{"compound": "Mo₂O₁₁P₃", "space_group": "C2", "system": "(100) face", "method": "r2SCAN+U", "surface energy σ [J m⁻²]": 0.38}
{"compound": "Hf₂In", "space_group": "I4/mcm", "system": "(312) face", "method": "r2SCAN meta-GGA", "surface energy σ [J m⁻²]": 1.57}
{"compound": "Ti3TaN", "space_group": "Pm-3m", "system": "(100) surface", "method": "r2SCAN+rVV10", "surface energy σ [J m⁻²]": 2.29}
{"compound": "orthorhombic BaCu₂Se₂", "system": "(111) face", "method": "r2SCAN meta-GGA", "surface energy σ [J m⁻²]": 0.53}
{"compound": "Te2SO7", "space_group": "Pmn21", "system": "(010) surface", "method": "r2SCAN+D4", "surface energy σ [J m⁻²]": 0.37}
{"compound": "In₃O₆V", "space_group": "R-3", "system": "(11-23) face", "method": "r2SCAN meta-GGA", "surface energy σ [J m⁻²]": 1.16}
{"compound": "beta-Si3N4", "space_group": "P63/m", "system": "(10-10) surface", "expt.": "Si3N4 (phase not stated): mean surface energy 1.8 J/m² (clean powder)", "method": "r2SCAN meta-GGA", "remark": "may be polar", "surface energy σ [J m⁻²]": 2.71}
{"compound": "In₃Y₂", "space_group": "P4/mbm", "system": "(211) face", "method": "r2SCAN meta-GGA", "surface energy σ [J m⁻²]": 0.95}
{"compound": "tetragonal hafnium oxide", "system": "(103) face", "method": "r2SCAN meta-GGA", "surface energy σ [J m⁻²]": 1.35}
{"compound": "FePt2Cu", "space_group": "I4/mmm", "system": "(114) surface", "method": "r2SCAN meta-GGA", "surface energy σ [J m⁻²]": 2.16}
{"compound": "B₁₆CoW₁₅", "space_group": "C2", "system": "(51-1) face, no spin", "method": "r2SCAN meta-GGA", "surface energy σ [J m⁻²]": 2.40}
{"compound": "KPtSb₂", "space_group": "R3m", "system": "(01-18) face", "method": "r2SCAN+rVV10", "surface energy σ [J m⁻²]": 0.59}
{"compound": "AgAuTe", "space_group": "C2/m", "system": "(011) face", "method": "r2SCAN meta-GGA", "surface energy σ [J m⁻²]": 0.30}
{"compound": "Pd₃Se", "space_group": "Cmcm", "system": "(101) face", "method": "r2SCAN meta-GGA", "surface energy σ [J m⁻²]": 0.90}
{"compound": "B₂MnMo₂", "space_group": "P4/mbm", "system": "(301) face", "method": "r2SCAN meta-GGA", "surface energy σ [J m⁻²]": 3.24}
{"compound": "ScPd2Sn2", "space_group": "Pmmn", "system": "(101) surface", "method": "r2SCAN meta-GGA", "surface energy σ [J m⁻²]": 1.04}